First-principles data

a single Al adatom on Au(111); r²SCAN+rVV10; distance to the nearest Au atom (at the easiest hop's saddle) 2.41 Å; height above the clean surface's outermost atom (at the easiest hop's saddle) 1.64 Å; Bader charge (at the easiest hop's saddle) 1.33 e; magnitude of its Hirshfeld spin moment (at the easiest hop's saddle) 0.00 μB